DFT results

* Si0.5Ge0.5(100) with every dimer's Si capped by OH and its Ge by H, the OH groups on alternate sides of the row, band of the antisymmetric Hf-Cl stretch of Cl bonded to Hf (mixed with the motion of the slab's own bonds; 2 modes per cell) at the reacting site after the step O-H* + HfCl4 → O-HfCl3* + HCl, 1.2 nm² cell: rev-vdW-DF2 (remark: not checked against measurements; one random arrangement of the alloy; the product may have lower forms; less sure, as it couples to atoms that were held) infrared intensity per cell for polarization perpendicular to the surface 20 km/mol
* α-cristobalite SiO2(101) surface with 4.9 single silanol groups per nm², Sb atom (in C8H24GeO2SbSi2; bonded to Ge and 2 Si) of the adsorbed product of the step O-Ge(OMe)3* + Sb(SiMe3)3 → O-Ge(OMe)2(Sb(SiMe3)2)* + SiMe3(OMe) (earlier: Ge(OMe)4 binds at O-H and loses OMe as MeOH), coverage 0.61 per nm²: PBEsol ΔSCF on r²SCAN+rVV10 geometries (remark: its lab check passed, but had no case like this; its calibration, in a metal, may not carry over; the product may have lower forms; less sure, as electrons probably drifted into a level that the hole pulls down) binding energy Eb of the antimony 3d5/2 level with respect to the vacuum level of the surface without adsorbates (calibrated to one measured line) 534.07 eV
* Ru (P63/mmc), ordered alloy with Mg on 1 of 16 Ru sites, neutral Ru15Mg cell of symmetry P-6m2, in tension along [0001], other stresses relaxed: RPBE true axial stress σt under 1% tensile strain 4.14 GPa, true axial stress σt under 2.5% tensile strain 9.81 GPa, true axial stress σt under 5% tensile strain 17.8 GPa, true axial stress σt under 7.5% tensile strain 23.3 GPa, true axial stress σt under 10% tensile strain 26.4 GPa, true axial stress σt under 12.5% tensile strain 27.6 GPa
* zinc-blende GaAs, O_{As}-Sn_{Ga} pair, charge +1, spin 1/2, about C3v symmetry: r²SCAN on HSE06 geometries (remark: this charge is never the stable one) summed spin population Σρ(As) 0.40 electrons, summed spin population Σρ(Ga) 0.13 electrons, summed spin population Σρ(O) 0.10 electrons, summed spin population Σρ(Sn) 0.37 electrons
* TiF4 adsorbed on bare cubic TaN(100), distorted, coverage 0.65 per nm², intact: rev-vdW-DF2 (remark: the thin slab distorts; the surface is metastable, as it has a lower form) shortest Ti(adsorbate)-N(surface) bond length 1.96 angstrom
* γ-InSe (R3m) with Cl on 3.12% of the Se sites (5.3×10²⁰ cm⁻³), bulk layered crystal, periodic array of neutral dopants, site beside 3 In (in its layer's upper half, along z), at the undoped r2SCAN+rVV10 lattice, no spin-orbit coupling: LAK on r²SCAN+rVV10 geometries (remark: not checked against measurements) impurity scattering potential for electrons (rms matrix element times cell volume) at q = 0.94 Å⁻¹ and 0.76 eV from the conduction band edge 92 eV Å³
* Ga-Zn-O in the amorphous phase (Ga:Zn at. ratio 1:2), Ga atom (with a share of the trapped electrons; neighbours O at 1.91 and 1.93 Å; nearest metal Zn at 2.57 Å; 2.3 Å from the defect) at an O vacancy holding one H (charge -1; as H on metal; the missing O was bonded to 1 Ga and 3 Zn; nearest metals Zn at 1.8 Å, Zn at 1.9 Å, Ga at 2.3 Å, Zn at 2.4 Å and Zn at 3.3 Å): r²SCAN (remark: a learned potential made the glass; metals trap two of the electrons, and in HSE06 such forms are almost never as stable as charge +1; includes a lasting rearrangement of the glass) excess s-electron population in the atomic sphere over that of the same atom in the absence of the defect 0.21
* zinc-blende GaP (F-43m), point defect O_{P}, charge +1, C3v symmetry, local vibrational mode: the highest of 2 found about its light atoms, 2-fold degenerate: r²SCAN (remark: may lie within the host's longitudinal optical band) fractional contribution of the defect's oxygen atom to the kinetic energy of the mode 0.60, mode kinetic energy fraction on the top contributor of 3 nearby P atoms 0.04, modal KE fraction (nearby P, 2nd highest value of 3) 0.04, fraction of the mode's kinetic energy on a nearby P atom (3rd largest contribution among 3 such atoms) 0.04
* In-Zn-O in the amorphous phase (In:Zn at. ratio 2:1), In atom (bonded to 6 O at 2.07 to 2.31 Å), defect-free, quenched sample 5: r²SCAN (remark: such values missed their lab check, which had only other elements; a learned potential made the glass) ¹¹⁵In NMR quadrupolar coupling parameter C_Q -157 MHz, quadrupole asymmetry parameter η 0.79
* m-HfO2, N_{O}-Y_{Hf} pair, charge -1, spin 1/2, on the O site with 4 Hf at a mean 2.20 Å, about C1 symmetry, nucleus: O with 3 Hf at 2.13 to 2.19 Å and 1 Y at 2.24 Å, 2.73 Å from the atom with the most spin: DD-PBE0 on HSE06 geometries (remark: this charge is never the stable one) ¹⁷O Fermi contact term -6.60 MHz, anisotropic part b of the ¹⁷O hyperfine interaction (A∥ = a_iso + 2b) -3.96 MHz, ¹⁷O nuclear quadrupole coupling e²Qq/h 1.43 MHz, spin density integrated over the atom's Voronoi cell 0.021 electrons
* c-In2O3, Ga_{In}-Mo_{In} pair, in its lowest form at each charge: DD-r²SCAN (remark: the supercell may bias an open shell's anisotropy; not checked against measurements) minimum dE_f/dε over defect orientations for biaxial tensile strain in the (001) plane, q = +1, EF at the VBM 125 meV/%, biaxial strain coefficient of the defect formation energy ((001) plane, tensile positive), highest value over all orientations, charge state +1, Fermi energy at the valence-band edge 143 meV/%, dE_f/dε for uniaxial stress ∥ [110] (ε > 0 in tension, q = +1, EF = E_VBM, min. over orientations) 33 meV/%, upper limit over orientations of the formation energy vs. tensile strain slope, uniaxial stress along [110], charge +1, Fermi energy at the valence band edge 62 meV/%
* wurtzite GaN (P63mc), W on Ga's site, charge +1, 2 unpaired electrons: GGA-PBEsol (remark: from a small supercell, whose images affect the defect strongly) on-site IFC of W (softest axis) 19.8 eV/Å², middle eigenvalue of the on-site force-constant matrix of W 26.5 eV/Å², W self-force constant along the stiffest principal axis 26.5 eV/Å²
* unmodified platinum (111), ordered monolayer of the thiol C11H25NS (R-SH → RS* + ½ H2, R = 11-aminoundecyl), 3.75 molecules per nm², 1 per cell: rev-vdW-DF2 number of gauche defects in the tails 0 per cell, average number of bonds formed with the substrate 3 per molecule, mean d(S_mol–Pt_surf) 2.51 angstrom
* Ta(110) with 7.3×10¹⁴ cm⁻² F adsorbed on the terrace, etch step *TaO + *F → TaOF(g) (the Ta is an adatom, and takes F from the terrace), 1.23 nm² cell: r²SCAN+rVV10 (remark: not checked against measurements) reaction barrier 0.60 eV, Ea,rev (from the adsorbed products) 0.43 eV, largest cumulative energy rise from any state to a later one on the reaction and desorption pathway 5.55 eV
* bare Mo(110), band of the symmetric Mo-N stretch of N bonded to two C and two Mo (mixed with the motion of the slab's own bonds; one mode per cell) at the reacting site before the step NMe2* + H* → HNMe2 (earlier: HNMe2 dissociates at a bond to H), 1.1 nm² cell: r²SCAN+rVV10 (remark: such values missed their lab check in r2SCAN+rVV10) harmonic vibrational wavenumber ν̃ 320 cm⁻¹, harmonic freq. (deuterated, H → D) 295 cm⁻¹
* orthorhombic (Pca2_1) Hf0.5Zr0.5O2(001) ferroelectric capacitor with Ti-terminated TiN(111) electrodes at zero bias, 8 cation planes thick, ordered alloy, rock-salt TiN strained to fit the film, single domain, polarization counted from cubic fluorite, with Ge in place of all the outermost cations at its top interface, polarized away from the top interface, planes counted from the interface that the polarization points away from: r²SCAN+rVV10 (remark: not checked against measurements; an interface reacted; the film became distorted at an interface) average Bader charge of the cations in cation plane 1 1.36 e, average Bader charge of the cations in cation plane 2 2.68 e, average Bader charge of the cations in cation plane 3 2.67 e, average Bader charge of the cations in cation plane 4 2.67 e, average Bader charge of the cations in cation plane 5 2.67 e, average Bader charge of the cations in cation plane 6 2.65 e